Mg3SnP2Se2 (No. 62) by r²SCAN+rVV10 -> mean atomic volume 23.6 Å³ per atom